Computed values

Q: What does r2SCAN give for Na3LiPu3S8 [R-3m]?
A: The volume is 23.7 A^3/atom.

Q: What does r2SCAN give for Rb6AmO6 [R-3, no. 148]?
A: The occupation n_4p per Rb atom is 5.9, the occupied Rb 4p band center relative to the valence band maximum is -11.10 eV, the occupation n_6d per Am atom is 1.6, the occupied Am 6d band center relative to the valence band maximum is -2.76 eV, the occupation n_5f per Am atom is 5.7 and the occupied Am 5f band center relative to the valence band maximum is -1.71 eV.

Task: estimate the r2SCAN result for Zr5Mn4Rh [P4/mmm, no. 123].
Answer: Zr–Rh nearest-neighbor distance 2.83 Å and Zr–Mn nearest-neighbor distance 2.87 Å

Task: estimate the r2SCAN+U result for Ra4CaCu2O6(CO3) [Amm2, no. 38] (remark: Its Cu is formally divalent, but has no moment here. Opposed spins weren't tried, and may lie lower and have a far wider gap, so this state and its values may be false).
Answer: calculated band gap E_g 0.76 eV

Task: estimate the HSE06 result for Ca10(PO4)6Se [P-3].
Answer: calculated minimum direct energy gap 4.97 eV and calculated band-gap energy (incl. SOC) 4.88 eV

Q: What does r2SCAN+rVV10 give for Rb3ICl2 [P-3m1, no. 164]?
A: The main component V_zz of the EFG tensor at I is 5.57 ×10²¹ V/m², the asymmetry parameter of the electric field gradient at I is 0.00, the size of the I NMR quadrupolar coupling C_Q is 92.7 MHz, the highest pure quadrupole resonance frequency of iodine is 27.8 MHz, the main component V_zz of the EFG tensor at Cl is -0.55 ×10²¹ V/m² and the asymmetry parameter of the electric field gradient at Cl is 0.00.

Q: What does r2SCAN give for LaY4Pd5 [P4/mmm]?
A: The occupation n_5d per La atom is 2.2, the band center ε_5d − E_F of occupied La states is -2.19 eV, the occupation n_4f per La atom is 0.2, the band center ε_4f − E_F of occupied La states is -1.99 eV, the occupation n_4d per Y atom is 2.0 and the band center ε_4d − E_F of occupied Y states is -2.47 eV.

Q: What does r2SCAN give for BaRhF6 [R-3]?
A: The mean atoms-in-molecules (AIM) charge on Ba is 1.79 e, the mean atoms-in-molecules (AIM) charge on Rh is 2.02 e and the mean atoms-in-molecules (AIM) charge on F is -0.63 e.

Q: What does r2SCAN give for SrCu2ZnGa [Imm2, no. 44]?
A: The absorptive part of the interband relative permittivity at 0.5 eV is 40, the absorptive part of the interband relative permittivity at 0.75 eV is 53, the absorptive part of the interband relative permittivity at 1 eV is 43, the absorptive part of the interband relative permittivity at 1.25 eV is 30, the absorptive part of the interband relative permittivity at 1.5 eV is 29 and the absorptive part of the interband relative permittivity at 2 eV is 16.

Task: estimate the r2SCAN+rVV10 result for La2MgSb2 [P4/mbm, no. 127].
Answer: reflection dip wavelength λ_dip 480 nm and reflectivity at the dip wavelength 39 %

Task: estimate the r2SCAN result for Y3Ag2Al3 [Cmcm, no. 63].
Answer: elastic stiffness C11 135 GPa, elastic stiffness C12 55.5 GPa, elastic stiffness C13 48.8 GPa, elastic stiffness C22 122 GPa, elastic stiffness C23 51.4 GPa and elastic stiffness C33 122 GPa

Q: What does r2SCAN give for Ca2Au6Ga [P-3m1, no. 164]?
A: The resistivity–mean free path product along the worst axis is 19.2 ×10⁻¹⁶ Ω m².